Calculated properties

| crystal | symmetry | method | remark | net magnetization [μB/atom] |
|---|---|---|---|---|
| Cd3Sn | Pm-3m | DFT-r2SCAN | - | 0.00 |
| VNi | Pmm2, orthorhombic | DFT-r2SCAN | the magnetic order is undecided | 0.30 |
| TiWCS2 | P3m1, trigonal | r2SCAN+rVV10 | - | 0.00 |
| Fe4CoCuAs4 | I-4, tetragonal | DFT-r2SCAN | - | 1.22 |
| Al4Mo2O9 | C2/m, monoclinic | r2SCAN+U | - | 0.00 |
| Sr2BiO4 | Pbam | r2SCAN+rVV10 | - | 0.00 |
| Pb3TiO6 | R3, rhombohedral | DFT-HSE06 | - | 0.00 |
| Li4Sr3CaGa3AlN8 | Pm, monoclinic | DFT-r2SCAN | - | 0.00 |